LaNi2Si2, (100) film, ~8 Å thick, indexed on the ordered crystal's axes, outermost La replaced by Y | PBEsol | density of states within about 0.2 eV of the Fermi energy: 0.678 states/eV per atom
B2 CoAl (Pm-3m), (110) surface, 22.2 Å film | PBEsol | density of states within about 0.2 eV of the Fermi energy: 0.481 states/eV per atom
cubic Nb (Im-3m) | r2SCAN | density of states within about 0.2 eV of the Fermi energy: 1.465 states/eV per atom | mean Fermi velocity ⟨vF⟩: 5.802 10⁵ m/s
orthorhombic YIrC2 (Amm2) | PBE | density of states within about 0.2 eV of the Fermi energy: 0.242 states/eV per atom | mean Fermi velocity ⟨vF⟩: 4.139 10⁵ m/s
breithauptite (NiSb) (P63/mmc), (10-10) surface, 6.8 Å film | r2SCAN | density of states within about 0.2 eV of the Fermi energy: 0.811 states/eV per atom
monoclinic NbWTe4 (Cm), sheet, 2-layer-thick film | vdW-DF-C09 | density of states within about 0.2 eV of the Fermi energy: 0.567 states/eV per atom
L12 TaCo3 (Pm-3m), (111) surface, 4.1 Å film | PBEsol | density of states within about 0.2 eV of the Fermi energy: 1.880 states/eV per atom
CdI2-type FeBr2 (P-3m1), sheet, 1 layer | r2SCAN+rVV10 | density of states within about 0.2 eV of the Fermi energy: 0.841 states/eV per atom | near-EF spin polarization: -100 % | largest atomic spin magnetic moment: 3.580 μ_B
Fe3Ge (Pm-3m), (111) surface, 4.2 Å film | LDA | density of states within about 0.2 eV of the Fermi energy: 1.241 states/eV per atom | near-EF spin polarization: -73.45 % | largest atomic spin magnetic moment: 2.526 μ_B
Sn4Ge3 (C2/m), (001) surface, 18.5 Å film | LDA | density of states within about 0.2 eV of the Fermi energy: 0.494 states/eV per atom
hexagonal HfSi (10-10) (P6_3/mmc), 15.9-Å-thick slab | PBEsol | density of states within about 0.2 eV of the Fermi energy: 0.276 states/eV per atom
tetragonal RuNi2Si6 (100) (I4/mmm), 3.9-Å-thick slab | PBE | density of states within about 0.2 eV of the Fermi energy: 0.474 states/eV per atom
monoclinic TaSnS2Se2 (Pm), sheet, 2-layer-thick film | LDA | density of states within about 0.2 eV of the Fermi energy: 0.400 states/eV per atom
trigonal MnFe2Ni9 (0001) (P-3m1), 18.2-Å-thick slab | PBEsol | density of states within about 0.2 eV of the Fermi energy: 0.829 states/eV per atom | near-EF spin polarization: -47.85 % | largest atomic spin magnetic moment: 3.067 μ_B
rock-salt ZrN (Fm-3m), (001) surface, 9.1 Å film | LDA | density of states within about 0.2 eV of the Fermi energy: 0.474 states/eV per atom
alpha-Co (0001), 12.1-Å-thick slab | PBE | density of states within about 0.2 eV of the Fermi energy: 0.833 states/eV per atom | near-EF spin polarization: -64.39 % | largest atomic spin magnetic moment: 1.808 μ_B
tetragonal SrNi2As2 (101) (I4/mmm), 11.6-Å-thick slab | PBE | density of states within about 0.2 eV of the Fermi energy: 0.666 states/eV per atom
orthorhombic CuSe2 (001), 9.5-Å-thick slab | PBEsol | density of states within about 0.2 eV of the Fermi energy: 0.588 states/eV per atom
cubic W (111) (Im-3m), 7.3-Å-thick slab | PBEsol | density of states within about 0.2 eV of the Fermi energy: 0.918 states/eV per atom
orthorhombic FeCoAs2 (100) (Pmn2_1), 8.5-Å-thick slab | PBEsol (remark: doubtful) | density of states within about 0.2 eV of the Fermi energy: 1.087 states/eV per atom
TiWNi4 (C2/m) | PBEsol | density of states within about 0.2 eV of the Fermi energy: 0.612 states/eV per atom
TaWN2 (P3m1), (11-20) surface, 9.2 Å film | LDA | density of states within about 0.2 eV of the Fermi energy: 0.453 states/eV per atom
monoclinic NbW3S8 (Cm), sheet, 1 ML | r2SCAN+D3(BJ) | density of states within about 0.2 eV of the Fermi energy: 0.295 states/eV per atom
Ni, (111) film, about 10 Å thick | PBE | density of states within about 0.2 eV of the Fermi energy: 1.759 states/eV per atom | near-EF spin polarization: -80.50 % | largest atomic spin magnetic moment: 0.720 μ_B